DFT results

[optB86b-vdW] LiRhSe2 (space group P-3m1): formation energy = -0.74 eV/atom
[PBE] ZnIn2Cl4 (space group P21): density = 3.04 g/cm³, energy above competing phases = -20 meV/atom, cohesive energy = 2.66 eV/atom
[PBEsol+DMFT at 600 K] LaMn3V4O12 (space group Im-3), double counting: following, kelvin: 600: magnetic ions' share of the states at the poorer edge of the gap by DMFT, taken as 0 if there is no gap or a wide band sets it = 82 %, mean lasting moment of the Mn atoms by DMFT = 4.0 μB
[HSE06] CaSiP2 (space group I-42d): volume = 21.6 Å³/atom
[r2SCAN+rVV10] URu3C (space group Pm-3m): net magnetic moment = 0.23 μB/atom
[r2SCAN+rVV10] RbMnScSe3 (space group Cmcm): volume = 26.4 Å³/atom
[HSE06] Na3ScCl6 (space group P42/mmc): calculated least direct gap = 5.33 eV
[PBEsol] Li8Sb2Te (space group I4/mmm): density = 3.47 g/cm³